Computed values

orthorhombic Mo₂Co₃Si₄ (Imm2) by r2SCAN -> D(E) averaged from about 0.2 eV below to about 0.2 eV above E_F 0.742 states/eV per atom
SrPd₂P₄, (100) thin film, roughly 10 angstroms thick, using the ordered phase's crystallographic axes, outermost phosphorus atoms replaced by arsenic by BEEF-vdW -> D(E) averaged from about 0.2 eV below to about 0.2 eV above E_F 0.169 states/eV per atom
rhombohedral Sc₄Pd₂AuIn(112̄0) surface (R3̄m), 11.8 Å thick film by r2SCAN -> D(E) averaged from about 0.2 eV below to about 0.2 eV above E_F 0.684 states/eV per atom
trigonal ordered CaCu₂Si₀.₅Ge₀.₅ (P3̄m1) by optB88-vdW -> D(E) averaged from about 0.2 eV below to about 0.2 eV above E_F 0.346 states/eV per atom